Simulation summary

bare monoclinic ZrO2(-111), ordered monolayer of the alcohol C12H26O (R-OH → RO* + H*, R = dodecyl, H* on a surface anion) | r²SCAN+rVV10 on rev-vdW-DF2 geometries (remark: not checked against measurements; a small difference, which magnifies errors; at one density or more, protons moved, so the layer isn't quite the equation's product) | energy change per molecule added on taking the packing density from 2.25 to 4.51 per nm² (negative if energy is released) -2.3 eV
dried a-SiO₂ slab with a free OH coverage of 1.4 nm⁻² and strained Si exposed at the surface, C atom (in C2F3O2; bonded to 3 F and C) of reacted CF3COOH (split into C2F3O2 (on Si) and H (on O)), surface coverage 0.69 nm⁻² | PBEsol ΔSCF on r²SCAN+rVV10 geometries (remark: not checked against measurements; one small patch, and a learned potential made the glass; the surface is metastable, as it has a lower form; other products may be lower) | C 1s binding energy shift relative to C bonded to 3 F and C in gas-phase CF₃COOH -0.55 eV